Computed values

Formula	Symmetry	System	Theory	Remark	Result
VNiGe	P21/m	(110) surface, 11.3 Å thin film	DFT (r2SCAN)	-	density of states within about 0.2 eV of the Fermi level 0.790 states/eV per atom
WMo	Fd-3m	(111) surface, 10.9 Å thin film	DFT (LDA)	-	density of states within about 0.2 eV of the Fermi level 0.483 states/eV per atom
Y2Ni2Cu3	C2/m	(100) surface, 13.2 Å film	BEEF-vdW	-	density of states within about 0.2 eV of the Fermi level 0.548 states/eV per atom
RhIn2	P-62m	(10-10) surface, 6.4 Å thin film	DFT (r2SCAN)	doubtful	density of states within about 0.2 eV of the Fermi level 0.677 states/eV per atom
SmCoSb2	P4/nmm	(100) surface, 4.3 Å thin film	vdW-DF2	-	density of states within about 0.2 eV of the Fermi level 2.220 states/eV per atom; spin polarisation near the Fermi level 76.10 %; largest spin moment on one atom 5.398 μB
TaWGe	P-62m	(10-10) surface, 18.3 Å thin film	v2-sregTM	-	density of states within about 0.2 eV of the Fermi level 0.471 states/eV per atom
Pt2Te	P63/mmc	(0001) surface, 8.7 Å thin film	r²SCAN+SOC	-	density of states within about 0.2 eV of the Fermi level 0.493 states/eV per atom
Ti5Pd3	P4/mmm	(110) surface, 10.2 Å film	DFT-PBEsol	-	density of states within about 0.2 eV of the Fermi level 1.119 states/eV per atom
PdAgS4	P2/c	(010) surface, 7.7 Å thin film	HISS	-	density of states within about 0.2 eV of the Fermi level 0.411 states/eV per atom
AgInSe2	R-3m	(11-20) surface, 9.9 Å film	DFT (LDA)	-	density of states within about 0.2 eV of the Fermi level 0.233 states/eV per atom
Co2Pt4Ni3	C2/m	-	DFT (r2SCAN)	-	density of states within about 0.2 eV of the Fermi level 0.759 states/eV per atom; spin polarisation near the Fermi level -60.20 %; largest spin moment on one atom 2.154 μB
Pt4CuSn	C2/m	-	DFT-PBEsol	-	density of states within about 0.2 eV of the Fermi level 0.535 states/eV per atom; shear modulus (Hill average) 47.59 GPa; Young's modulus (Hill average) 133.3 GPa; Poisson's ratio (Hill average) 0.400; longitudinal speed of sound in a polycrystal 4.054 km/s; transverse speed of sound in a polycrystal 1.655 km/s
Ca5Ag4Zn	-	(101) film, about 7 Å thick ({510} on the underlying cubic axes), with Li for the outermost Ag	hybrid DFT (HSE06)	-	density of states within about 0.2 eV of the Fermi level 0.611 states/eV per atom
W3GaAl3Ge2	C2	(001) surface, 20.0 Å thin film	optPBE-vdW	-	density of states within about 0.2 eV of the Fermi level 0.430 states/eV per atom
Mg4Au3Cu	R-3m	(11-20) surface, 9.1 Å thin film	hybrid DFT (HSE06)	-	density of states within about 0.2 eV of the Fermi level 0.310 states/eV per atom
ScVB4	-	(11-20) slab, thickness ≈ 8 Å, Lu substituted for the outermost Sc	hybrid DFT (HSE06)	-	density of states within about 0.2 eV of the Fermi level 0.234 states/eV per atom